Simulation summary

- K5CuO2S in P4/mmm: r2SCAN+rVV10 average Bader volume per K atom 21.9 Å^3, average Bader volume per Cu atom 30.8 Å^3, average Bader volume per O atom 17.0 Å^3, average Bader volume per S atom 46.1 Å^3
- Co$_{3}$Mn$_{3}$V$_{2}$O$_{16}$ in P1: HSE computed band gap E$_{g}$ 2.46 eV